K2Na7Sb3 [P-3m1], (10-13) surface by r2SCAN => E_surf 0.4 J m-2